Crystal & Symmetry & Case & Method & Remark & Result \\
\hline
MoCl4* → MoCl3* + Cl* on I-precovered, Si-terminated tetragonal MoSi2(112) (5.6 I/nm²) & - & slab area 1.24 × 10⁻¹⁴ cm² per cell & harmonic transition-state theory on r²SCAN+rVV10//rev-vdW-DF2 & the same calculation in rev-vdW-DF2 missed its lab check on clean surfaces' barriers; the surface itself rearranges; the layer rearranges into a higher form than its reference, and a lower one may exist; the barrier may be too high, as the path starts above the reactants' lowest state; the saddle has no imaginary mode on a rigid slab; the search may have missed a lower arrangement of the layer; may be too fast, as any rise to the separated fragments isn't counted & log10 k_fwd (s⁻¹) at 200 °C 3.7; log10 k_fwd (s⁻¹) at 300 °C 5.1; log10 k_fwd (s⁻¹) at 400 °C 6.1 \\
a free-standing (011) film of 8 cation layers cut from polar orthorhombic (Pca21) ZrO2 & - & polar axis c, 1×2 cell, with 1 × (F⁻ added on the positive face and O replaced by F on the negative face) per 76 Å² cell & r²SCAN+rVV10 & not checked against measurements; it may have no barrier to the lower form; only metastable; the k-mesh can miss a band edge & electron affinity χ of the positively poled surface, referenced to the bulk conduction band minimum 2.88 eV \\
polar orthorhombic (Pca21) HfO2 with La on 12.5% of the cation sites and compensating vacancies on 3.12% of the O sites & - & (001) film at +2% biaxial strain, one quasi-random Hf28La4O62 cell, lowest unconstrained path found for polarization reversal in 32 formula units & r²SCAN+rVV10 & not checked against measurements; the polar phase is strongly distorted & energy barrier for polarization reversal 93.4 meV per formula unit \\
hydroxylated monoclinic HfO2(001), with 7.6 bridging OH per nm² & - & one impact of a neutral 25 eV Ar atom, incident along the normal, aimed at a point 0.1 Å from the highest Hf atom, on a line that passes 1.83 Å from O at the top and 1.78 Å from O 0.3 Å below the top, slab at 0 K, depths below the host's highest atom, negative above it & r²SCAN molecular dynamics & one trajectory, not a mean & total kinetic energy of the slab atoms after 1.2 fs 0.00 eV; total kinetic energy of the slab atoms after 7.1 fs 0.00 eV; total kinetic energy of the slab atoms after 13 fs 0.00 eV; total kinetic energy of the slab atoms after 18.9 fs 0.08 eV; total kinetic energy of the slab atoms after 26.3 fs 1.03 eV; total kinetic energy of the slab atoms after 30.5 fs 3.40 eV \\
cubic lanthanum oxide & - & F interstitial & DD-RSH-CAM & r2SCAN misplaces the host's 4f levels; a lower state may be missing; the guest may have taken a host atom's site; the host's gap may be too wide; this method missed its lab check & E(+1/−1) - E_VBM 2.18 eV; E_CBM - E(+1/−1) 4.04 eV \\
bare W(110) & - & reaction TiCl3* → TiCl2* + Cl* (further dissociation; following TiCl4 → TiCl3* + Cl*; the grafted Ti is bonded to four W of the surface), 1.13 nm² cell & r²SCAN+rVV10 & not checked against measurements; no saddle was found; the starting surface has a lower form & activation energy from the start of the reaction path 0.00 eV; effective energy barrier (largest climb from any state to any later state on the path) 0.05 eV \\
amorphous In-Ga-O with In:Ga = 1:5 & - & Ga atom (bonded to 4 O; to 5 O without the defect; 3.56 Å from the defect) at an O vacancy (charge 0; the missing O was bonded to 1 In and 2 Ga; nearest metals In at 1.4 Å, Ga at 1.5 Å, Ga at 2.5 Å, In at 3.4 Å and Ga at 3.6 Å) & r²SCAN & not checked against measurements; a learned potential made the glass; with the core hole its sign may differ & initial-state Ga 1s core-level shift (CLS) from the mean Ga binding energy in the defect-free film 0.19 eV; initial-state Ga 1s core-level shift (CLS) from the same atom's binding energy in the pristine structure -0.05 eV \\
a-SiO2 at a surface coverage of 4.1 OH/nm² & - & reaction O-H* + MgCp2 → O-Mg(C5H5)* + CpH (first ligand exchange), simulation box cross-sectional area: 1.45 nm2 & rev-vdW-DF2//r²SCAN+rVV10 & not checked against measurements; a ligand has slipped in that state; one patch of a glass that a learned potential made; the reference surface relaxed to a lower form & pre-reaction adsorption energy (negative = energetically favorable) -1.09 eV \\
the aqueous oxidation of the Si-Si bond of Si(OH)3-Si(SiH3)(GeH3)2 (a cluster model of SiGe) by H2O2 & - & 3 further explicit waters, etchant at 1 mol/L, multistep oxidation & ωB97M-V/C-PCM//B3LYP-D4 & this method missed its lab check; the change with temperature is unreliable & log10 of the pseudo-first-order Eyring rate constant per bond in s⁻¹ at 80 °C and 1 mol/L etchant -3.7 \\
(2×2)-O/Ru(0001) (0.25 ML, hcp hollow) & - & C atom (in C2H5; bonded to 2 H and C, and to 2 Ru of the surface) of reacted ZnEt2 (split into C2H5Zn (on Ru) and C2H5 (on Ru)), surface concentration Γ = 0.57 nm⁻² & PBEsol ΔSCF on r²SCAN+rVV10 geometries & its lab check passed, but had no case like this; other products may be lower & BE(C 1s) relative to the Fermi edge with single-line experimental calibration 283.92 eV \\
self-trapped holes (a peroxide at charge +2) in amorphous InGaZnO4 (cooled at 3 K/ps) & - & on atoms within a few Å of an O site at the top of the valence band, originally bonded to Ga at 1.86 Å, Zn at 2.01 Å, Ga at 2.08 Å, Zn at 2.16 Å & HISS & a learned potential made the glass; not checked against measurements, and a related check on crystals missed; a single hole may be bound too weakly; one site in one model; includes a lasting rearrangement of the glass & effective correlation energy U_eff -0.87 eV \\
amorphous In-Ga-Zn oxide (In:Ga:Zn = 2:3:1) & - & 19 O atoms (those within 4 Å of the defect) at an O vacancy with one H 3.9 Å away (charge -1; as H on metal; the missing O was bonded to 1 In, 2 Ga and 1 Zn; the metals nearest to the vacant site are Zn at 1.5 Å, Ga at 1.8 Å, Ga at 2.1 Å, Zn at 2.6 Å and In at 3.6 Å) & r²SCAN & not checked against measurements; a learned potential made the glass; metals trap two of the electrons, and in HSE06 such forms are almost never as stable as charge +1; without the cell's charged background, about 0.2 eV higher per unit of positive charge & mean initial-state O 1s core-level shift (CLS) in binding energy vs. the same atoms without the defect -0.07 eV \\
α-Al2O3 (1-102) surface without adsorbates & - & etch step CF3I(g) → CF3 (on 1 Al and 1 O) + I (on 2 Al) (CF3I breaking its C-I bond), simulation box with 1.22 nm² in-plane area & transition-state theory on r²SCAN+rVV10 & not checked against measurements & log10(r/s⁻¹) for barrier crossing per vacant site from the gas at 1 Torr and 250 °C -8.6; log10(r/s⁻¹) for barrier crossing per vacant site from the gas at 1 Torr and 600 °C -4.6; log10 of the rate constant in s⁻¹ for reaction from the adsorbed state at 25 °C -15.9; log10 of the rate constant in s⁻¹ for reaction from the adsorbed state at 250 °C -3.7; log10 of the rate constant in s⁻¹ for reaction from the adsorbed state at 600 °C 2.9 \\
4H-silicon carbide & - & complex formed by Ga substituting for Si and S substituting for C, 4H polytype, charge 0, spin 1/2, on the hexagonal site of C and the hexagonal site of Si, about C1 symmetry, nucleus: C with 4 Si at 1.87 to 1.90 Å, 4.52 Å from the atom with the most spin & r²SCAN on HSE06 geometries & may not be the lowest state of this charge; the cell is far too small for this state; sensitive to the k-mesh & Voronoi spin population of the atom 0.011 electrons \\
the aqueous cleavage of the Ge-O bond of Ge(GeH3)3-OGeH3 (a cluster model of germanium's native oxide) by acid hydrolysis with H3O⁺ & - & 3 further explicit waters, etchant at 1 mol/L, associative path & r²SCAN-D4/SMD//B3LYP-D4 & this method missed its lab check; rough, as its top isn't a saddle & Gibbs free energy of activation ΔG‡ at 25 °C for the greatest climb from the reactants or any previously reached minimum 43.1 kJ mol⁻¹; log10 of the pseudo-first-order Eyring rate constant per bond in s⁻¹ at 25 °C and 1 mol/L etchant 5.2 \\
ordered Hf0.5Zr0.5O2 & Pc, #7 & complex formed by C substituting for O and the H interstitial, 1Hf+2Zr-coordinated O site (mean 2.11 Å), net spin polarization 0 μB in the +3 charge state and 1 μB in the +2 charge state, +2 state taken in its metastable configuration & HSE06 & it has rearranged away from the named sites; one charge is never the lowest (negative U) & ΔQ (+3/+2) 4.10 amu^½ Å; ΔR_max between charge states +3 and +2 0.44 Å \\
a single Rh adatom on one layer of pseudomorphic Co on Rh(111) & - & - & transition-state theory on RPBE with PBEsol's prefactor & not checked against measurements; it's partly embedded in the top layer; the added element's arrangement is assumed; only a scale, as the barrier is under 3 kT & hopping rate per path in the easiest direction at 25 °C 1.2e+12 s⁻¹; hopping rate per path in the easiest direction at 100 °C 1.5e+12 s⁻¹; hopping rate per path in the easiest direction at 250 °C 2e+12 s⁻¹; hopping rate per path in the easiest direction at 400 °C 2.3e+12 s⁻¹ \\
tantalum nitride (TaN) & P-62m, #189 & interstitial Ar diffusion, the diffusing argon pushes a host nitrogen atom off its site and takes its place along the way & r²SCAN+rVV10 on rescaled r²SCAN geometries & not checked against measurements; the small cell strains the interstitial, raising its energy; the small cell strains the saddle, raising its energy; a lower path may have been missed & activation energy for migration along [001] neglecting zero-point energy 3.40 eV; diffusion barrier along [001] with r2SCAN zero-point correction 3.37 eV \\
a 6-atom Sb cluster on bare Ge(100), with buckled dimers (p(2×2)) & - & lowest form found, unreacted with the surface & rev-vdW-DF2 & the same calculation in r2SCAN+rVV10 missed its lab check; may include a change of the surface itself; the intact adatom is only metastable & Eb/n relative to isolated adatoms (positive = attractive) 0.43 eV; energy to remove one atom from the cluster as an isolated adatom 1.05 eV \\
MoH2(EtCp)2 adsorbed on Mo(110) precovered with 9.1 H per nm² & - & slab area 1.75 × 10⁻¹⁴ cm² per cell & RPBE//rev-vdW-DF2 & the same calculation in rev-vdW-DF2 missed its lab check on clean surfaces; an adsorbate's ring lies on the surface, and has nearly left its metal & adsorption energy ΔE_ads (exothermic negative) -1.70 eV \\
cobalt interstitial in amorphous ZrO2 & - & +3 charge state, Fermi level at the middle of the gap, averaged over supercells using the most stable site in each & DD-PBE0 on r²SCAN geometries & not checked against measurements; a learned potential made the glass & solution energy (atomic Co reference) -3.67 eV \\
Y2Si2O7 (amorphous) & - & reaction Si-O + NH3 → Si-NH2 + H-O of one molecule with one Si-O bond, at one 1.61 Å bond picked for a low transition state, with the attacked Si bonded to 4 O, and the leaving O to 1 Si and 2 Y at angles of 88° and 141° to the bond, with the molecule beside it, before it reacts & r²SCAN+rVV10 & a learned potential made the glass; other bonds change too & internuclear distance r between the attacked silicon and the leaving oxygen 1.61 Å; internuclear distance r between the attacked silicon and the nitrogen of the attacking molecule 3.23 Å; r(N_mol···H_transferred) 1.03 Å; distance between the leaving-group oxygen and the transferring hydrogen 2.35 Å \\
protonolysis reaction WF6(g) + CH3CH2OH(g) → W(CH3CH2O)F5(g) + HF(g) & - & - & ωB97X-D3(BJ) & - & d(W–O) of the new bond in the first product 1.81 Å; Mayer bond order of the first product's new tungsten–oxygen bond 1.32; Hirshfeld charge of W in the first product 0.93 e; H-F bond length in the second product (bond formed by the reaction) 0.93 Å; Mayer bond order of the second product's new hydrogen–fluorine bond 0.97 \\
β-Si3N4(0001) with NH2 and NH coverages of 6.0 and 6.0 nm⁻² & - & band of the Ru-C stretch of CH bonded to two C and Ru (2 modes per cell) at the reacting site after the step N-H* + RuCp2 → N-Ru(C5H5)* + CpH, computational cell 1.5 nm² in area & HSE06-D3(BJ) & not checked against measurements; the product may have lower forms; less sure, as it couples to atoms that were held & surface-normal component of the infrared intensity per cell 6.3 km/mol \\
bixbyite indium oxide & - & complex formed by Mg substituting for In and an In-site vacancy, on In bonded to 6 O at 2.18 Å on average and In bonded to 6 O at 2.19 Å on average, magnetization 0 μB per cell at charge -2 and 1 μB per cell at charge -3, not the lowest-energy form at charge -2 & DD-r²SCAN & one charge is never the lowest (negative U); a lower electronic state was found; the pair isn't bound at some charges; one vibration describes it poorly; such values missed their lab check & electron–phonon coupling strength (Huang–Rhys factor) in charge state -2, from the geometry of charge state -3 48; effective phonon energy at charge -2, -2/-3 configuration coordinate 56 meV; effective phonon energy at charge -3, -2/-3 configuration coordinate 34 meV \\
thermal ALD of CuAl2 on Al/Cu-terminated θ-CuAl2(101) from Cu(hfac)(cod), then Al(CH3)3, then H2 & - & doses: 10 Pa for 2 s then 100 Pa for 10 s then 100 Pa for 10 s, with 5 s purges, cod: 1,5-cyclooctadiene, hfac: hexafluoroacetylacetonate & a mean-field microkinetic model on rev-vdW-DF2 (worse than guessing on published processes) & this model missed its lab check; the precursor already loosens a ligand as it lands; the model has no sink for the precursor's carbon, so any that stays limits growth; saturation is unsure, as dense layers rebuild the surface; the cycles deposit an excess of the co-reactant's metal, with solid Al2O3 favoured; the co-reactant alone keeps depositing its own metal; not yet steady & net areal density of Al atoms added per cycle at 400 °C 3.5 atoms/nm²; net areal density of Cu atoms added per cycle at 400 °C 0.00 atoms/nm² \\
SMoSe/SeMoS bilayer of Janus MoSSe in the AbA BcB configuration & - & under -2% biaxial strain, stacking listed bottom to top, anions in uppercase & rev-vdW-DF2 & not checked against measurements & potential step (top vacuum minus bottom vacuum) -31.6 mV; rigid-layer shear mode frequency 18.0 cm-1; LB mode frequency (rigid-layer approximation) 31.6 cm-1; energy splitting of the two highest occupied bands at K 38 meV; ⟨φ⟩_top − ⟨φ⟩_bottom (layer averages of the electrostatic potential at the atoms) -28.4 mV \\
gallium antimonide (GaSb) & - & Cr substituting for Ga, μ_tot(q = 0) = 3 μB, μ_tot(q = -1) = 4 μB & r²SCAN & may be a broken-symmetry spin state; such values missed their lab check & reorganization energy in charge state 0, from the optimized geometry of charge state -1 0.07 eV; electron–phonon coupling strength (Huang–Rhys factor) in charge state 0, from the geometry of charge state -1 7.4; effective phonon energy at charge 0, 0/-1 configuration coordinate 8 meV; reorganization energy in charge state -1, from the optimized geometry of charge state 0 0.07 eV; electron–phonon coupling strength (Huang–Rhys factor) in charge state -1, from the geometry of charge state 0 7.4; effective phonon energy at charge -1, 0/-1 configuration coordinate 8 meV \\
amorphous In-Zn-O with In:Zn = 1:1 & - & In atom (bonded to 5 O at 2.06 to 2.17 Å), sample 7, generated by quenching, no defect introduced & r²SCAN & such values missed their lab check, which had only other elements; a learned potential made the glass & nuclear quadrupole interaction constant C_Q(¹¹⁵In) -230 MHz; quadrupole asymmetry parameter η 0.71 \\
clean C54 TiSi2(001) surface & - & O atom (bonded to C, and to Ti of the surface) of intact adsorbed Mo(CO)6, surface concentration Γ = 0.64 nm⁻² & r²SCAN+rVV10 & the thin slab distorts; the surface is metastable, as it has a lower form; at best metastable, as a reacted form is lower & bonded O–C distance 1.20 Å; length of the O-Ti bond to the substrate 2.18 Å; vertical distance above the highest heavy atom of the adsorbate-free surface 2.2 Å \\
metal-ferroelectric-metal stack of (001)-oriented Pca2_1 HfO2 and Si-terminated WSi2(001) at zero bias & - & 8 cation planes thick, tetragonal WSi2 strained to fit the film, abrupt single-domain model, polarization counted from cubic fluorite & r²SCAN+rVV10 & not checked against measurements & Ez in the film (+z along the out-of-plane polarization) 5.5 MV/cm \\
EtOH adsorbed on Si(111), with one OH on each top Si atom & - & molecular adsorption, coverage 0.87 nm⁻² & r²SCAN+rVV10 & an idealized termination & surface deformation energy 0.28 eV; deformation energy of the adsorbate 0.03 eV; ΔE_int of the deformed adsorbate and slab -1.17 eV; dispersion component of the adsorption energy from the nonlocal correlation functional -0.18 eV \\